Calculated properties

hydroxylated monoclinic HfO2(-111), with 2.3 terminal OH and 2.3 bridging OH per nm², surface Hf atom (bonded to 6 O, and to O of the adsorbate; 1.5 Å below the adsorbate-free surface's top heavy atom; one of 2 alike) beside intact adsorbed Hf(OtBu)4, coverage 0.57 per nm² by r2SCAN ΔSCF on r2SCAN+rVV10 geometries (remark: its lab check passed, but had no case like this; less sure for a transition metal in a compound) → core-level Hf 4f7/2 binding-energy shift (relative to the substrate's own line) -0.01 eV, initial-state part of the Hf 4f7/2 shift (relative to the substrate's own line) -0.07 eV, final-state (screening) part of the Hf 4f7/2 shift (relative to the substrate's own line) 0.06 eV
bare Ge(100), with buckled dimers (p(2×2)), Hf atom (bonded to 4 N, and to 2 Ge of the surface) of intact adsorbed Hf(NMe2)4, coverage 0.78 per nm² by r2SCAN ΔSCF on r2SCAN+rVV10 geometries (remark: not checked against measurements; less sure, as electrons probably drifted into a level that the hole pulls down; less sure for a transition metal in a compound) → core-level Hf 4f7/2 binding-energy shift (relative to Hf bonded to 4 N in gaseous Hf(NMe2)4) 0.85 eV, final-state (screening) part of the Hf 4f7/2 shift (relative to Hf bonded to 4 N in gaseous Hf(NMe2)4) -1.93 eV
Si(111) slab with every first-layer Si terminated by a single OH, Hf atom (bonded to 4 Cl, and to 2 O of the surface) of intact adsorbed HfCl4, coverage 0.87 per nm² by r2SCAN ΔSCF on r2SCAN+rVV10 geometries (remark: not checked against measurements; an idealized termination; less sure, as electrons probably drifted into a level that the hole pulls down; less sure for a transition metal in a compound) → core-level Hf 4f7/2 binding-energy shift (relative to Hf bonded to 4 Cl in gaseous HfCl4) -2.40 eV, final-state (screening) part of the Hf 4f7/2 shift (relative to Hf bonded to 4 Cl in gaseous HfCl4) -1.53 eV
hydroxylated (1̄11) surface of monoclinic ZrO₂ with 4.5 bridging OH groups per nm², Hf atom (in C10H10ClHf; bonded to Cl and 10 C, and to O of the surface) of reacted HfCp2Cl2 (split into C10H10ClHf (on O) and Cl (on Zr)), coverage 0.75 per nm² by r2SCAN ΔSCF on r2SCAN+rVV10 geometries (remark: not checked against measurements; other products may be lower; less sure for a transition metal in a compound) → core-level Hf 4f7/2 binding-energy shift (relative to Hf bonded to 2 Cl and 10 C in gaseous HfCp2Cl2) -0.64 eV, initial-state part of the Hf 4f7/2 shift (relative to Hf bonded to 2 Cl and 10 C in gaseous HfCp2Cl2) 0.17 eV, final-state (screening) part of the Hf 4f7/2 shift (relative to Hf bonded to 2 Cl and 10 C in gaseous HfCp2Cl2) -0.81 eV